[GGA-PBEsol] MgRh3Zn2 in P-3m1: incompressibility = 173 GPa
[r²SCAN] Sc₆N₅ in C2/m: incompressibility = 175 GPa